Task: estimate the HSE06 hybrid DFT result for the neutral point defect Ti_{W} (next to 2 Ti and 6 W) in monoclinic Ti₃W₅ (space group C2/m, #12) (supercell of 24 atoms, under titanium-rich conditions) (remark: doubtful: it includes the strain energy of another functional's geometry).
Answer: E_f 0.20 eV

Task: estimate the HSE06 hybrid DFT result for the point defect N_{As} in orthorhombic Al₃PAsSb (space group C222, #21) (12.5% N-doped).
Answer: computed maximum gap around the Fermi energy 1.478 eV and computed energy gap between occupied and unoccupied states 1.478 eV

Q: What does MS-PBEl give for the point defect Sb_{Si} (4-fold site) in orthorhombic Ca₂Rh₄AlSi₃ (space group C222, #21) (1/9 substitution)?
A: The N(E) within ~0.4 eV of E_F is 0.416 states/eV per atom.

Task: estimate the PBEsol+DMFT result for a (110) film of W₂IrRh (film thickness ~8 Å).
Answer: highest long-lived on-site d-electron moment in the paramagnetic (PM) phase 0.080 μ_B, maximum instantaneous local moment of a d shell 1.263 μ_B and ratio of the quasiparticle effective mass to the band mass 1.029

Q: What does CAM-B3LYP give for monoclinic ordered Cd₀.₄Hg₀.₆S₀.₄Se₀.₆ (space group Cm, #8)?
A: The computed band gap E_g is 3.20 eV.

Task: estimate the r2SCAN+D4+SOC result for the (010) surface of CsZnInP2 (space group C2/m) (4.2 Å film) (remark: doubtful: it includes the strain energy of another functional's geometry).
Answer: specific surface energy 0.48 J m-2

Q: What does DFT (PBEsol) give for the neutral point defect V_{Al} (site 2 of 4) in orthorhombic Al₇P₆As (space group Imm2, #44) (28-atom supercell) (remark: doubtful: the moment doesn't fit the electron count, so bands are partly filled on this k-mesh)?
A: The computed maximum gap around the Fermi energy is 0.802 eV and the computed energy gap between occupied and unoccupied states is 0.000 eV.

Task: estimate the r2SCAN meta-GGA result for the neutral point defect V_{Cl} (2-fold site) in a sheet of AgAuCl₄ (pure-element reservoirs, 36-atom supercell).
Answer: E_f 1.60 eV

Q: What does r2SCAN+rVV10 give for a sheet of In2SiS2Se (space group P-1) (1 layer) (remark: doubtful)?
A: The direction-averaged hole mass m_h (harmonic mean) is 2.610 mₑ.

Task: estimate the PET-OMat-S (machine-learned potential) result for Hf substituting for Zr in LaZrTe3 (space group C2/m) (1 in 6).
Answer: energy of substitution 0.33 eV

Q: What does N12 give for the hexagonal KTe(11-20) surface (space group P6₃/mmc, #194) (11.1 Å thick film) (remark: doubtful: it includes the strain energy of another functional's geometry)?
A: The specific surface energy is 0.19 J m-2.

Q: What does PET-OMAD-S (machine-learned potential) give for Pt6Ga8Ge (space group R-3) (remark: without LO-TO splitting)?
A: The top zone-centre optical mode is 226 cm^-1.

Task: estimate the rVV10 result for a sheet of Mo4ReS9Te (space group Cm) (1 layer).
Answer: N(E) within ~0.2 eV of E_F 0.515 states/eV per atom, DOS spin polarization near E_F 1.07 % and maximum local spin moment 0.251 μ_B

Q: What does HISS give for the tetragonal Ba₈Ca(100) surface (space group I4/mmm, #139) (12.8 Å thick film) (remark: doubtful: it includes the strain energy of another functional's geometry)?
A: The specific surface energy is 0.38 J m-2.

Task: estimate the PET-OMat-S+D3(BJ) (machine-learned potential) result for monoclinic ordered Al₂Se₂.₅S₀.₅ (space group Cm, #8).
Answer: heat of formation -0.87 eV per atom

Task: estimate the SOGGA result for a sheet of monoclinic Hf₂Ti₂SnS₁₀ (space group C2/m, #12) (1L nanosheet).
Answer: VBM depth below vacuum 6.21 eV